Formula & Space group & System & Theory & Remark & E_surf [J m⁻²] \\
\hline
Y3PtIn3Sn2 & P-62m & (10-10) surface, 19.5 Å film & rev-vdW-DF2 & doubtful: it includes the strain energy of another functional's geometry & 0.76 \\
Mn₃Fe₃Ni₄ & P4/mmm, no. 123 & (110) surface, 5.2 Å film & DFT-PBEsol & - & 2.88 \\
Mg₇In₂Ga₂ & C2/m, no. 12 & (100) surface, 6.8 Å film & WC & doubtful: it includes the strain energy of another functional's geometry & 0.80 \\
Hf2ZrNbN3 & R3m & (11-20) surface, 6.3 Å film & BEEF-vdW & doubtful: it includes the strain energy of another functional's geometry & 2.21 \\
HfVGe & P4/nmm, no. 129 & (001) surface, 14.4 Å film & WC & doubtful: it includes the strain energy of another functional's geometry & 2.37 \\
Pb₃SnSe₄ & C2/m, no. 12 & (010) surface, 4.3 Å film & DFT (LDA) & doubtful: it includes the strain energy of another functional's geometry & 0.34 \\
Mg₂Pd₃Sb & P-3m1, no. 164 & (10-10) surface, 3.9 Å film & DFT-PBEsol & - & 1.20 \\
RaF2 & Fm-3m & (311) surface, 9.5 Å film & HISS & doubtful: it includes the strain energy of another functional's geometry & 0.68 \\
BaTlAs & P3m1, no. 156 & (11-20) surface, 6.9 Å film & DFT-PBEsol & - & 0.50 \\
La3Zn2Al & P4/mmm & (110) surface, 10.4 Å film & PET-OMat-S (machine-learned potential) & - & 0.65 \\
BaPd2P4 & I4/mmm & (100) surface, 3.4 Å film & rVV10 & - & 0.84 \\
Zr₃S & Cmcm, no. 63 & (010) surface, 10.0 Å film & DFT-r2SCAN & - & 1.85 \\
ScTi₂Fe₃ & P4/mmm, no. 123 & (110) surface, 12.5 Å film & DFT-PBEsol & - & 2.51 \\
BaAlGeF & P4/nmm & (101) surface, 15.5 Å film & DFT-r2SCAN & - & 0.71 \\
Cs₂Hg₃Ge₂S₈ & P-1, no. 2 & (001) surface, 8.5 Å film & DFT-PBEsol & - & 0.32 \\
ferroelectric orthorhombic hafnium oxide & - & (110) surface, 7.2 Å film & DFT (LDA) & doubtful: it includes the strain energy of another functional's geometry & 1.85 \\
Sc4GaC2Bi & P-6m2 & (11-20) surface, 5.0 Å film & r2SCAN+D3(BJ) & - & 1.73 \\
Pt₅Cu & Cmmm, no. 65 & (010) surface, 5.8 Å film & EAM (force field) & - & 2.43 \\
ScTiIrNi & F-43m, no. 216 & (110) surface, 10.9 Å film & MACE-MPA-0 (machine-learned potential) & - & 1.38 \\
PtSiS & Pca2₁, no. 29 & (100) surface, 11.5 Å film & DFT-r2SCAN & - & 1.36 \\
Ba3Pd2Ge4 & C2/m & (110) surface, 15.9 Å film & DFT-HSE06 & doubtful: it includes the strain energy of another functional's geometry & 0.70 \\
Pd₂P & Fm-3m, no. 225 & (111) surface, 13.0 Å film & DFT-r2SCAN & - & 0.81 \\
Ti₄WCo₃ & P4/mmm, no. 123 & (110) surface, 10.7 Å film & BEEF-vdW & doubtful: it includes the strain energy of another functional's geometry & 2.17 \\
CaInAs & P4/nmm, no. 129 & (100) surface, 12.5 Å film & WC & doubtful: it includes the strain energy of another functional's geometry & 0.79 \\
Pd₅Sn & C2/m, no. 12 & (010) surface, 8.0 Å film & DFT-PBEsol & - & 1.69 \\
Sc₆Si₂C & Fm-3m, no. 225 & (111) surface, 20.0 Å film & PET-MAD-S 1.6 (machine-learned potential) & - & 1.32 \\
Sr₂PdO₄ & Pbam, no. 55 & (010) surface, 9.8 Å film & DFT-HSE06 & - & 1.52 \\
ordered CdS₀.₅Se₀.₅ & Pmmn, no. 59 & (100) surface, 3.9 Å film & r2SCAN+D3(BJ)-ATM & - & 0.59 \\
AgInSe₂ (silver indium selenide) & R-3m, no. 166 & (11-20) surface, 7.9 Å film & DFT-r2SCAN & - & 0.36 \\
Fe8Sn & I4/mmm & (001) surface, 5.3 Å film & DFT-HSE06 & doubtful: it includes the strain energy of another functional's geometry & 0.30 \\
BaTiF₆ (barium hexafluorotitanate) & R-3m, no. 166 & (11-20) surface, 14.8 Å film & DFT-PBEsol & - & 0.18 \\
BaAg₂Te₂ & Pnma, no. 62 & (010) surface, 9.2 Å film & DFT-PBEsol & - & 0.44 \\